DFT results

At the DFT-r2SCAN level, Sr2NH (R-3m) shows a rms displacement along one axis at 0 K (Sr) of 0.042 Å, a rms displacement along one axis at 0 K (N) of 0.064 Å and a rms displacement along one axis at 0 K (H) of 0.168 Å.

According to r2SCAN+U, La2CoMnO6 (R-3) (at 600 K) has a lattice thermal conductivity within one 100 nm grain (a) of 1.4 W/(m K), a lattice thermal conductivity within one 100 nm grain (b) of 1.4 W/(m K) and a lattice thermal conductivity within one 100 nm grain (c) of 1.5 W/(m K).